harmonic transition-state theory on rev-vdW-DF2 run on the reaction BH3* → BH2* + H* on Ru(0001) precovered with 2.5 acac per nm², 1.59 nm² cell, acac: acetylacetonate (remark: this method missed its lab check on clean surfaces' barriers) finished: log10 of the forward rate constant in s⁻¹ at 200 °C = 10.0, log10 of the forward rate constant in s⁻¹ at 300 °C = 10.6, log10 of the forward rate constant in s⁻¹ at 400 °C = 11.1, log10 of the backward rate constant in site⁻¹ s⁻¹ at 300 °C and unit coverages = 13.1
harmonic transition-state theory on r²SCAN+rVV10//rev-vdW-DF2 run on SiHN(CH3)2(ads) → N(CH3)2(ads) + SiH(ads) on Mo(321) (remark: the same calculation in rev-vdW-DF2 missed its lab check on barriers; further bonds break past the saddle) finished: log10 of the forward rate constant in s⁻¹ at 200 °C = 9.4, log10 of the forward rate constant in s⁻¹ at 300 °C = 10.1, log10 of the forward rate constant in s⁻¹ at 400 °C = 10.5, log10 of the backward rate constant in site⁻¹ s⁻¹ at 300 °C and unit coverages = 2.6
harmonic transition-state theory on optB88-vdW//rev-vdW-DF2 run on the reaction O2* → 2 O* on Rh(111) precovered with 2.0 CH2CHCH2 per nm², 1.01 nm² cell (remark: the same calculation in rev-vdW-DF2 missed its lab check on clean surfaces' barriers) finished: log10 of the forward rate constant in s⁻¹ at 200 °C = 12.5, log10 of the forward rate constant in s⁻¹ at 300 °C = 12.6, log10 of the forward rate constant in s⁻¹ at 400 °C = 12.7, log10 of the backward rate constant in site⁻¹ s⁻¹ at 300 °C and unit coverages = -10.4
harmonic transition-state theory on rev-vdW-DF2 run on cyclo[C(CHCH)CHCHCHCH](ads) + O(ads) → cyclo[C(CHCH)CCHCHCH](ads) + OH(ads) on Ir(211) (remark: this method missed its lab check on barriers) finished: log10 of the forward rate constant in s⁻¹ at 200 °C, per site at unit coverages = -5.7, log10 of the forward rate constant in s⁻¹ at 300 °C, per site at unit coverages = -2.4, log10 of the forward rate constant in s⁻¹ at 400 °C, per site at unit coverages = -0.1, log10 of the backward rate constant in site⁻¹ s⁻¹ at 300 °C and unit coverages = -2.8
harmonic transition-state theory on optB88-vdW//rev-vdW-DF2 run on *CHC(CF)O → *CHC(C)O + *F over Cu(111) (remark: the same calculation in rev-vdW-DF2 missed its lab check on barriers) finished: log10 of the forward rate constant in s⁻¹ at 200 °C = 4.3, log10 of the forward rate constant in s⁻¹ at 300 °C = 5.9, log10 of the forward rate constant in s⁻¹ at 400 °C = 7.0, log10 of the backward rate constant in site⁻¹ s⁻¹ at 300 °C and unit coverages = 5.7